First-principles data

* Ca2Zr3O8 (C2/m), (100) surface: DFT (r2SCAN) ionization potential 4.63 eV
* BaAg4Te3 (Cmcm), (010) surface: r²SCAN+rVV10 ionization potential 4.04 eV
* TlAgS (Pnma), (100) surface: DFT (r2SCAN) ionization potential 3.92 eV
* La2SeS2 (P-3m1), (0001) surface: DFT (r2SCAN) ionization potential 6.32 eV
* orthorhombic NdCoO3 (Pnma), (121) surface, no spin: DFT (r2SCAN) (remark: 4f levels left out) ionization potential 5.42 eV
* InSiO3 (P-31m), (10-10) surface: DFT (r2SCAN) ionization potential 7.88 eV
* lithium nickel vanadate (Imma), (001) surface: r²SCAN+U ionization potential 7.23 eV
* Tb3In5S12 (P21/m), (001) surface: DFT (r2SCAN) (remark: 4f levels left out) ionization potential 6.33 eV
* 1T-titanium(IV) sulfide (P-3m1), (0001) surface: r²SCAN+rVV10 ionization potential 6.09 eV
* Cu2MgIn2S5 (C2221), (011) surface: DFT (r2SCAN) ionization potential 5.25 eV
* lutetium oxyhydroxide (P2_1/m), (001) surface: DFT (r2SCAN) ionization potential 4.56 eV
* dibarium trisilicate (P2_1/c), (102) surface: r²SCAN+rVV10 ionization potential 3.93 eV